* titanium nitride (TiN) [Fm-3m], ordered alloy formed by replacing 1 out of every 8 Ti atoms with Mn, neutral Ti7MnN8 cell of symmetry Fm-3m, in tension along [100], other stresses relaxed: DFT-r2SCAN d(Mn–N) of the most stretched bond at tensile strain ε = 12.5% 2.514 angstrom, d(Mn–N) of the most stretched bond at tensile strain ε = 15% 2.587 angstrom, d(Mn–N) of the most stretched bond at tensile strain ε = 17.5% 2.662 angstrom, d(Mn–N) of the most stretched bond at tensile strain ε = 20% 2.739 angstrom